Task: estimate the DFT-r2SCAN result for SnSi3Ge4 in P-4m2 (-0.8% axial strain in the [001] direction).
Answer: computed band-gap energy 0.40 eV

Task: estimate the DFT (LDA) result for a free-standing 2D crystal of Sc2Se2Te (ε_biax = +1.2% in plane).
Answer: computed band-gap energy 1.02 eV